Simulation summary

When EuLiSb (Pnma) is calculated with r2SCAN+rVV10, the μ$_{0M}$ is 1.06 T and the spin polarization at E$_F$ is 100 %.

When Rh$_2$LaO$_5$ (Pnma) is calculated with DFT-r2SCAN, the μ$_{0M}$ is 0.12 T and the spin polarization at E$_F$ is -89 %.

When Mg$_3$La$_5$ (P4/mmm) is calculated with DFT-r2SCAN, the μ$_{0M}$ is 0.083 T and the spin polarization at E$_F$ is 16 %.

When W$_3$BiTl$_2$O$_{12}$ (R$\bar{3}$m) is calculated with DFT-r2SCAN, the μ$_{0M}$ is 0.032 T and the spin polarization at E$_F$ is -33 %.